Relaxed structures from a DFT study of an ordered monolayer of the phosphonic acid C11H25O4P (R-PO(OH)2 → RPO3H* + ½ H2, R = 11-hydroxyundecyl) on bare Ni(111)

They can include metastable forms, forms that only their symmetry keeps from distorting, and reference structures, such as a clean host or a free molecule. Many lattices were held, and may come from another functional. Learned potentials proposed many of the starting structures, and made any amorphous part.

A slab (11 C, 24 H, 16 Ni, 4 O and 1 P atoms, net moment 10.7 μB), relaxed in rev-vdW-DF2 with the first 8 atoms held:
56
Lattice="-2.4503 4.244 0 -4.9006 0 0 0 0 42" pbc="T T F"
Ni -4.901 1.415 1
Ni -2.45 1.415 1
Ni -6.126 3.537 1
Ni -3.675 3.537 1
Ni -3.675 0.707 3.001
Ni -1.225 0.707 3.001
Ni -4.901 2.829 3.001
Ni -2.45 2.829 3.001
Ni -4.901 0.003 4.999
Ni -2.46 0.005 5.046
Ni -3.664 2.111 5.021
Ni -1.229 2.129 5.053
Ni -4.895 1.427 6.991
Ni -3.683 3.528 6.951
Ni -2.423 1.406 7.149
Ni -6.138 3.564 7.085
O -6.659 3.912 8.951
O -2.174 1.388 9.168
H -4.248 4.035 9.65
P -2.407 2.784 9.76
O -3.977 3.083 9.865
H -5.628 2.649 11.42
H -4.259 0.738 11.54
C -1.815 2.818 11.466
H -2.267 1.962 11.998
C -7.04 4.138 12.175
H -3.236 4.243 12.273
H -5.292 4.175 13.453
C -3.942 0 13.556
H -4.019 2.161 13.667
H -6.69 3.375 14.175
C -4.303 1.29 14.29
H -5.404 1.35 14.401
H -2.547 1.355 15.554
C -3.648 1.416 15.665
H -3.726 3.576 15.767
H -3.934 0.548 16.29
C -4.008 2.708 16.395
H -5.108 2.768 16.512
H -2.245 2.772 17.648
C -3.345 2.838 17.765
H -0.96 0.753 17.854
H -3.629 1.974 18.396
C -3.697 4.135 18.489
H -4.796 4.203 18.607
H -6.835 4.193 19.746
C -0.582 0.029 19.859
H -5.539 2.197 19.913
H -3.332 3.427 20.504
C -0.93 1.343 20.553
H -2.023 1.413 20.695
H -4.052 1.431 21.786
C -5.151 1.493 21.9
O -5.53 2.775 22.449
H -0.559 0.672 22.577
H -5 2.932 23.251

A slab (11 C, 24 H, 16 Ni, 4 O and 1 P atoms, net moment 10.3 μB), relaxed in rev-vdW-DF2 with the first 8 atoms held:
56
Lattice="-4.9006 0 0 0 -4.244 0 0 0 42" pbc="T T F"
Ni -2.45 -2.829 1
Ni 0 -2.829 1
Ni -3.675 -0.707 1
Ni -1.225 -0.707 1
Ni -3.675 -3.537 3.001
Ni -1.225 -3.537 3.001
Ni -2.45 -1.415 3.001
Ni 0 -1.415 3.001
Ni -3.661 -2.121 5.035
Ni -1.232 -2.136 5.005
Ni -4.896 -0.009 5.002
Ni -2.466 -4.24 5.051
Ni -4.891 -2.84 6.96
Ni -1.22 -0.716 6.952
Ni -2.411 -2.843 7.128
Ni -3.692 -0.712 7.095
O -4.071 -0.94 8.992
O -2.249 -2.742 9.11
H -1.955 -3.995 9.898
P -3.031 -1.64 9.879
O -1.981 -0.614 10.464
H -4.335 -3.273 11.011
C -3.846 -2.335 11.334
H -4.657 -1.629 11.591
H -2.059 -3.206 12.207
C -2.9 -2.564 12.521
H -2.458 -1.598 12.822
H -4.105 -4.133 13.418
C -3.579 -3.209 13.731
H -4.36 -2.534 14.134
H -1.791 -4.221 14.387
C -2.555 -3.542 14.817
H -2.006 -2.62 15.091
H -3.7 -0.841 15.826
C -3.119 -4.179 16.087
H -3.836 -3.486 16.57
H -1.299 -0.991 16.565
C -2.004 -0.299 17.068
H -1.412 -3.634 17.292
H -3.064 -1.834 18.174
C -2.46 -0.93 18.382
H -0.609 -1.991 18.714
H -3.131 -0.233 18.921
C -1.271 -1.298 19.271
H -0.662 -0.391 19.453
H -2.263 -2.831 20.436
C -1.638 -1.934 20.611
H -4.679 -3.022 20.82
H -2.268 -1.236 21.194
C -0.398 -2.326 21.416
H -4.676 -1.432 21.606
H -1.395 -3.857 22.59
C -0.72 -3 22.744
O -4.45 -3.544 23.382
H -1.233 -2.29 23.424
H -3.895 -2.798 23.678

A slab (11 C, 24 H, 16 Ni, 4 O and 1 P atoms, net moment 10.7 μB), relaxed in rev-vdW-DF2 with the first 8 atoms held:
56
Lattice="-2.4503 4.244 0 -4.9006 0 0 0 0 42" pbc="T T F"
Ni -4.901 1.415 1
Ni -2.45 1.415 1
Ni -6.126 3.537 1
Ni -3.675 3.537 1
Ni -3.675 0.707 3.001
Ni -1.225 0.707 3.001
Ni -4.901 2.829 3.001
Ni -2.45 2.829 3.001
Ni -4.895 0.014 5.018
Ni -3.675 2.111 5.037
Ni -1.227 2.117 5.048
Ni -4.901 4.242 4.994
Ni -3.663 3.529 6.944
Ni -6.134 3.532 6.988
Ni -4.905 1.437 7.135
Ni -2.465 1.391 7.062
O -2.509 0.705 8.906
O -5.021 1.618 9.163
H -3.827 2.734 9.625
P -1.216 0.707 9.729
O -3.133 3.445 9.826
H -3.453 0.08 11.421
C -1.587 1.178 11.429
H -1.997 2.199 11.385
H -5.538 1.218 11.992
C -2.578 0.211 12.085
H -4.562 3.456 12.177
H -3.533 1.672 13.366
C -3.035 0.686 13.463
H -2.411 3.768 13.507
H -2.152 0.86 14.107
C -6.43 3.95 14.152
H -5.926 2.969 14.253
H -4.946 1.164 15.426
C -4.444 0.181 15.526
H -3.819 3.267 15.576
H -3.561 0.361 16.17
C -2.936 3.447 16.22
H -2.433 2.465 16.32
H -1.451 0.66 17.495
H -5.221 2.762 17.641
C -3.398 3.922 17.595
H -2.515 4.102 18.237
C -4.34 2.941 18.287
H -3.836 1.96 18.385
H -2.854 0.15 19.571
H -1.729 2.237 19.694
C -4.804 3.411 19.664
C -5.749 2.419 20.337
H -3.927 3.58 20.314
H -5.239 1.446 20.461
H -6.759 3.862 21.599
C -6.229 2.894 21.694
O -2.214 1.886 22.231
H -5.366 3.055 22.37
H -2.623 2.24 23.041

A slab (11 C, 24 H, 16 Ni, 4 O and 1 P atoms, net moment 10.3 μB), relaxed in rev-vdW-DF2 with the first 8 atoms held:
56
Lattice="-4.9006 0 0 0 -4.244 0 0 0 42" pbc="T T F"
Ni -2.45 -2.829 1
Ni 0 -2.829 1
Ni -3.675 -0.707 1
Ni -1.225 -0.707 1
Ni -3.675 -3.537 3.001
Ni -1.225 -3.537 3.001
Ni -2.45 -1.415 3.001
Ni 0 -1.415 3.001
Ni -2.437 -4.242 5.033
Ni -3.674 -2.13 5
Ni -0.01 -0.012 5.01
Ni -1.242 -2.116 5.056
Ni -4.895 -2.834 6.96
Ni -3.667 -0.716 6.961
Ni -2.464 -2.831 7.081
Ni -1.186 -0.718 7.145
O -2.888 -3.059 8.962
O -1.068 -0.623 9.142
P -1.885 -3.773 9.884
H -0.818 -1.883 9.956
O -0.867 -2.744 10.523
H -3.267 -1.16 10.895
C -2.801 -0.229 11.269
H -3.631 -3.765 11.453
H -1.147 -1.151 12.342
C -1.995 -0.476 12.55
H -1.562 -3.766 12.901
H -3.326 -2.021 13.28
C -2.864 -1.084 13.652
H -3.709 -0.402 13.877
H -1.245 -2.062 14.703
C -2.085 -1.376 14.933
H -1.618 -0.441 15.3
H -3.418 -2.914 15.671
C -2.945 -1.982 16.041
H -3.782 -1.294 16.275
H -1.329 -2.978 17.082
C -2.162 -2.285 17.317
H -1.684 -1.355 17.683
H -3.507 -3.81 18.06
C -3.02 -2.885 18.43
H -3.846 -2.188 18.675
H -1.4 -3.897 19.448
C -2.228 -3.205 19.698
H -1.745 -2.28 20.071
H -3.575 -0.488 20.426
C -3.081 -3.817 20.81
H -3.902 -3.119 21.069
H -1.465 -0.626 21.803
C -2.276 -4.164 22.063
H -1.789 -3.254 22.464
H -3.661 -1.436 22.764
C -3.134 -0.549 23.155
H -3.908 -4.077 23.497
O -2.36 -1.029 24.265
H -1.985 -0.257 24.73

A slab (11 C, 24 H, 20 Ni, 4 O and 1 P atoms, net moment 12.9 μB), relaxed in rev-vdW-DF2 with the first 10 atoms held:
60
Lattice="-6.1257 2.122 0 0 -4.244 0 0 0 42" pbc="T T F"
Ni -2.45 -2.829 1
Ni 0 -2.829 1
Ni -3.675 -0.707 1
Ni -1.225 -0.707 1
Ni -4.901 1.415 1
Ni -1.225 -3.537 3.001
Ni -4.901 -1.415 3.001
Ni -2.45 -1.415 3.001
Ni 0 -1.415 3.001
Ni -3.675 0.707 3.001
Ni -3.665 -2.133 5.022
Ni -1.241 -2.119 5.044
Ni -4.901 -0.006 4.992
Ni -0.008 -0.003 5.012
Ni -2.434 0.008 5.06
Ni -6.112 -0.712 6.977
Ni -3.701 -0.714 6.976
Ni -4.902 1.41 6.985
Ni -1.21 -0.706 7.094
Ni -2.489 -2.841 7.152
O -0.773 -0.954 8.981
O -2.594 -2.765 9.145
P -1.773 -1.681 9.897
H -2.84 0.206 9.998
O -2.783 -0.655 10.558
H -0.298 -3.273 10.736
C -0.863 -2.465 11.236
H -5.386 1.112 11.296
H -1.59 -2.952 11.91
C -6.029 0.567 12.012
H -4.584 -0.983 12.372
H -0.476 -0.795 12.574
H -3.583 -2.988 13.025
C -5.141 -0.237 12.964
H -5.771 -0.803 13.678
C -4.143 0.622 13.74
H -2.584 -0.863 13.88
H -4.684 1.323 14.403
C -3.152 -0.201 14.562
H -1.628 -2.916 14.705
H -3.708 -0.876 15.241
C -2.177 0.644 15.38
H -0.615 -0.846 15.493
H -2.745 -2.945 16.068
C -1.176 -0.186 16.183
H -5.743 -0.814 16.31
H -1.722 -0.862 16.867
C -0.188 -3.593 16.994
H -4.818 1.222 17.142
H -0.743 -2.915 17.669
C -5.342 -2.318 17.815
H -3.745 -0.853 17.867
H -5.92 1.305 18.524
C -4.307 -1.487 18.577
H -2.827 -3.067 18.674
C -3.319 -2.341 19.348
H -4.815 -0.8 19.277
O -2.33 -1.472 19.943
H -3.836 1.321 20.134
H -1.723 -2.03 20.463

A slab (11 C, 24 H, 20 Ni, 4 O and 1 P atoms, net moment 12.9 μB), relaxed in rev-vdW-DF2 with the first 10 atoms held:
60
Lattice="-6.1257 2.122 0 0 -4.244 0 0 0 42" pbc="T T F"
Ni -2.45 -2.829 1
Ni 0 -2.829 1
Ni -3.675 -0.707 1
Ni -1.225 -0.707 1
Ni -4.901 1.415 1
Ni -1.225 -3.537 3.001
Ni -4.901 -1.415 3.001
Ni -2.45 -1.415 3.001
Ni 0 -1.415 3.001
Ni -3.675 0.707 3.001
Ni -3.662 -2.125 5.043
Ni -1.23 -2.105 5.028
Ni -4.893 -0.017 5.026
Ni -2.462 -0.002 5.029
Ni -0.005 -0.003 4.998
Ni -2.472 -2.836 7.039
Ni -6.123 -0.693 6.983
Ni -1.224 -0.698 7.036
Ni -4.93 1.397 6.97
Ni -3.732 -0.751 7.12
O -1.681 -3.581 8.737
O -3.608 -0.967 9.151
P -2.642 0.055 9.798
H -3.649 -2.236 9.93
H -1.088 -1.535 10.509
O -3.477 1.17 10.522
H -0.008 -3.538 11.03
C -1.63 -0.738 11.05
H -2.301 -1.237 11.769
C -0.637 0.179 11.773
H -5.325 0.74 12.119
H -1.185 -3.293 12.341
H -4.304 -1.256 12.745
C -5.865 1.496 12.713
H -0.365 -1.181 13.438
C -4.851 -1.893 13.467
H -3.294 0.863 13.569
H -5.378 -1.193 14.143
C -3.849 -2.723 14.266
H -2.321 -1.198 14.389
H -4.393 0.843 14.95
H -1.301 -3.383 15.147
C -2.858 -1.885 15.071
C -1.846 -2.723 15.85
H -3.412 -1.231 15.771
H -0.279 -1.236 15.951
H -2.381 -3.399 16.542
C -0.841 -1.892 16.644
H -5.476 -1.328 16.763
H -1.38 -1.212 17.329
C -5.984 -0.622 17.446
H -4.392 0.845 17.468
H -0.428 -3.365 18.163
H -3.457 -1.378 18.23
C -4.934 0.205 18.188
C -3.921 -0.652 18.923
H -5.424 0.887 18.906
O -2.906 0.215 19.478
H -4.409 -1.234 19.727
H -2.296 -0.341 19.996

A slab (11 C, 24 H, 20 Ni, 4 O and 1 P atoms, net moment 12.9 μB), relaxed in rev-vdW-DF2 with the first 10 atoms held:
60
Lattice="-6.1257 2.122 0 0 -4.244 0 0 0 42" pbc="T T F"
Ni -2.45 -2.829 1
Ni 0 -2.829 1
Ni -3.675 -0.707 1
Ni -1.225 -0.707 1
Ni -4.901 1.415 1
Ni -1.225 -3.537 3.001
Ni -4.901 -1.415 3.001
Ni -2.45 -1.415 3.001
Ni 0 -1.415 3.001
Ni -3.675 0.707 3.001
Ni -3.68 -2.124 5.011
Ni -1.214 -2.133 5.026
Ni -4.914 0.001 5.039
Ni -2.448 -0.005 4.994
Ni -6.109 -2.115 5.059
Ni -2.449 -2.832 6.989
Ni -3.66 -0.711 6.976
Ni -1.248 -0.713 6.979
Ni -0.036 -2.842 7.145
Ni -4.888 1.417 7.073
O -4.371 1.122 8.93
O -0.08 -2.797 9.14
P -5.358 0.403 9.869
H -0.289 -4.068 9.986
O -0.217 -0.684 10.548
H -3.853 -1.185 10.654
H -2.805 -3.176 11.203
C -4.412 -0.386 11.175
H -5.116 -0.883 11.864
C -3.44 0.528 11.93
H -2.006 -1.034 12.285
H -4.003 1.292 12.496
H -0.978 -3.036 12.902
C -2.546 -0.275 12.876
C -1.53 -3.662 13.629
H -3.174 -0.827 13.602
H -6.098 1.216 13.754
H -2.058 -2.953 14.294
C -0.534 -0.244 14.442
H -5.139 -0.834 14.575
H -1.085 -0.92 15.123
C -5.677 -1.523 15.254
H -4.108 1.238 15.342
H -0.115 -2.992 15.948
C -4.665 -2.353 16.042
H -3.113 -0.854 16.155
H -5.199 1.208 16.728
C -3.673 -1.514 16.846
H -2.178 -3.067 16.97
H -4.218 -0.84 17.531
H -1.092 -0.894 17.632
C -2.685 -2.359 17.652
H -3.246 -2.973 18.38
C -1.629 -1.517 18.37
H -0.156 -3.107 18.451
C -0.602 -2.355 19.121
H -2.126 -0.822 19.073
O -5.609 0.531 19.609
H -1.092 -2.9 19.954
H -5.95 1.271 20.146

A slab (11 C, 24 H, 24 Ni, 4 O and 1 P atoms, net moment 15.6 μB), relaxed in rev-vdW-DF2 with the first 12 atoms held:
64
Lattice="-1.2251 6.366 0 -4.9006 0 0 0 0 42" pbc="T T F"
Ni -4.901 1.415 1
Ni -2.45 1.415 1
Ni -3.675 3.537 1
Ni -1.225 3.537 1
Ni -4.901 5.659 1
Ni -2.45 5.659 1
Ni -3.675 0.707 3.001
Ni -1.225 0.707 3.001
Ni -4.901 2.829 3.001
Ni -2.45 2.829 3.001
Ni -3.675 4.951 3.001
Ni -1.225 4.951 3.001
Ni -3.673 2.127 5.029
Ni -1.226 2.12 4.997
Ni -4.899 4.232 5.013
Ni -3.661 6.355 5.025
Ni -1.234 6.351 5.025
Ni -2.465 4.243 5.059
Ni -4.904 1.401 6.985
Ni -2.448 1.407 6.995
Ni -1.234 3.514 6.984
Ni -4.889 5.664 6.959
Ni -3.705 3.506 7.128
Ni -2.425 5.668 7.164
O -3.996 3.577 9.057
O -2.273 5.519 9.144
H -5.547 5.647 9.738
P -3.458 4.789 9.83
O -4.63 5.836 10.114
H -1.262 3.019 10.581
H -2.677 2.113 11.125
C -2.021 2.964 11.384
C -2.852 4.253 11.439
H -2.253 5.087 11.843
H -4.938 1.157 11.962
H -3.719 4.125 12.109
C -1.33 2.722 12.728
H -1.462 0.579 12.845
C -0.67 1.352 12.851
H -5.479 3.516 12.897
H -4.813 5.886 13.423
H -2.066 2.84 13.548
C -4.73 1.215 14.121
H -3.902 1.948 14.088
C -5.383 6.182 14.327
H -1.314 5.455 14.414
H -3.391 4.344 14.851
H -0.437 1.491 15.006
H -2.41 0.409 15.456
C -4.481 6.068 15.557
C -3.938 4.656 15.762
H -4.781 3.945 15.861
H -1.953 2.804 16.158
H -3.818 0.024 16.455
H -2.162 5.215 16.869
C -3.007 4.507 16.967
C -2.471 3.079 17.096
H -3.317 2.377 17.212
H -3.548 4.791 17.892
O -0.857 1.599 18.228
H -5.572 3.619 18.184
H -1.552 0.916 18.285
C -1.496 2.89 18.25
H -2.006 3.053 19.22

A slab (11 C, 24 H, 24 Ni, 4 O and 1 P atoms, net moment 15 μB), relaxed in rev-vdW-DF2 with the first 12 atoms held:
64
Lattice="-7.3508 0 0 0 -4.244 0 0 0 42" pbc="T T F"
Ni -4.901 -2.829 1
Ni -2.45 -2.829 1
Ni 0 -2.829 1
Ni -6.126 -0.707 1
Ni -3.675 -0.707 1
Ni -1.225 -0.707 1
Ni -6.126 -3.537 3.001
Ni -3.675 -3.537 3.001
Ni -1.225 -3.537 3.001
Ni -4.901 -1.415 3.001
Ni -2.45 -1.415 3.001
Ni 0 -1.415 3.001
Ni -2.454 -4.237 5.003
Ni -3.688 -2.119 5.025
Ni -1.224 -2.116 5
Ni -7.339 -0.001 5.021
Ni -4.916 -4.234 5.052
Ni -6.108 -2.111 5.06
Ni -2.433 -2.816 7.002
Ni -0.032 -2.82 6.978
Ni -3.653 -0.693 6.989
Ni -1.246 -0.698 6.999
Ni -4.873 -2.811 7.116
Ni -6.165 -0.699 7.128
O -4.578 -2.999 9.038
O -6.318 -0.624 9.098
P -5.651 -3.705 9.879
H -6.735 -1.825 9.853
O -6.8 -2.73 10.35
H -3.514 -1.538 10.644
H -2.828 -4.164 10.836
C -3.508 -0.654 11.306
C -4.915 -0.053 11.414
H -5.625 -0.775 11.859
H -4.901 -3.422 12.089
H -1.544 -2.517 12.064
H -0.878 -0.896 12.251
C -1.583 -1.619 12.708
C -2.99 -1.027 12.697
H -3.691 -1.748 13.166
H -3.013 -0.129 13.346
H -7.076 -3.529 13.565
H -6.35 -1.924 13.705
C -1.118 -1.973 14.122
C -7.082 -2.608 14.179
H -1.852 -2.667 14.578
H -1.131 -1.063 14.754
H -5.223 -0.242 14.997
H -4.509 -2.873 15.094
C -5.213 -3.561 15.606
C -6.608 -2.938 15.596
H -7.322 -3.631 16.085
H -6.604 -2.014 16.208
H -3.276 -1.156 16.309
H -2.592 -3.771 16.365
C -3.251 -0.227 16.912
C -4.662 -3.884 16.996
H -5.342 -0.342 17.514
H -4.65 -2.964 17.611
H -1.252 -1.874 17.73
O -1.25 -0.983 18.129
C -2.609 -0.529 18.26
H -3.216 -1.26 18.828
H -2.548 -3.859 18.876

A slab (11 C, 24 H, 24 Ni, 4 O and 1 P atoms, net moment 15.7 μB), relaxed in rev-vdW-DF2 with the first 12 atoms held:
64
Lattice="-1.2251 6.366 0 -4.9006 0 0 0 0 42" pbc="T T F"
Ni -4.901 1.415 1
Ni -2.45 1.415 1
Ni -3.675 3.537 1
Ni -1.225 3.537 1
Ni -4.901 5.659 1
Ni -2.45 5.659 1
Ni -3.675 0.707 3.001
Ni -1.225 0.707 3.001
Ni -4.901 2.829 3.001
Ni -2.45 2.829 3.001
Ni -3.675 4.951 3.001
Ni -1.225 4.951 3.001
Ni -2.448 0.009 5.014
Ni -0.001 0.003 5
Ni -3.676 2.103 5.036
Ni -4.907 4.229 5.009
Ni -2.439 4.23 5.015
Ni -1.229 2.121 5.066
Ni -3.67 3.543 6.96
Ni -4.89 5.645 6.961
Ni -2.461 5.643 6.969
Ni -4.904 1.375 7.054
Ni -2.465 1.393 7.11
Ni -1.215 3.575 7.123
O -1.074 3.63 9.122
O -4.937 1.25 9.201
O -2.483 1.455 9.216
H -3.932 1.463 9.383
P -1.229 2.22 9.675
C -1.1 2.282 11.472
H -3.043 0.164 11.58
H -0.533 0.187 11.594
H -5.056 2.826 11.661
H -1.91 2.936 11.843
C -1.1 0.924 12.191
C -2.484 0.364 12.513
H -3.126 4.663 12.741
H -0.547 1.04 13.139
H -3.06 1.127 13.074
H -5.63 4.743 13.057
C -3.608 5.453 13.351
C -4.934 4.93 13.894
H -4.27 2.884 14.117
H -2.922 5.635 14.201
H -1.862 2.867 14.426
H -5.41 5.716 14.513
C -4.772 3.659 14.73
C -1.184 3.097 15.269
H -0.447 1.085 15.546
H -4.089 3.857 15.576
H -2.97 1.061 15.752
H -1.699 3.872 15.867
C -0.996 1.849 16.131
C -2.312 1.249 16.622
H -2.827 5.57 16.747
H -5.256 2.102 16.996
H -5.335 5.553 17.001
H -2.841 1.987 17.253
C -3.344 6.305 17.39
C -4.655 5.692 17.855
H -1.463 0.111 18.265
O -4.497 4.377 18.422
H -3.936 0.001 18.574
H -3.827 4.428 19.129
